Crystal	Symmetry	Case	Method	Remark	Result
MgAlSiP3	C222	-	G0W0 from r²SCAN	-	calculated least direct gap by G0W0 with spin-orbit coupling 2.26 eV; calculated excess of the least direct gap over the band gap by G0W0 with spin-orbit coupling 0.00 eV
trigonal Sc2O2Te	P-3m1, No. 164	temperature: 300	r2SCAN	without scattering by electrons	lattice thermal conductivity in its best direction at 300 K by the Boltzmann equation in r2SCAN 8.95 W/(m K); mean lattice thermal conductivity with one isotope of each element at 300 K by the Boltzmann equation in r2SCAN 8.37 W/(m K); lattice thermal conductivity along a at 300 K by the Boltzmann equation in r2SCAN 8.95 W/(m K); lattice thermal conductivity along b at 300 K by the Boltzmann equation in r2SCAN 8.95 W/(m K); lattice thermal conductivity along c at 300 K by the Boltzmann equation in r2SCAN 6.80 W/(m K)